Simulation summary

Compound, Case, Method, Average length of the bonds undergoing the stretching vibration [Å]
Q³ α-cristobalite SiO2(101) surface (4.9 SiOH nm⁻²), "band of the antisymmetric C-H stretch of CH3 bonded to Si (6 modes per cell) at the reacting site before the step O-SiMe3* + BCl3 → O-BCl2* + SiMe3Cl (earlier: SiMe3(NMe2) binds at O-H and loses NMe2 as HNMe2), 1.6 nm² cell", PBEsol, 1.104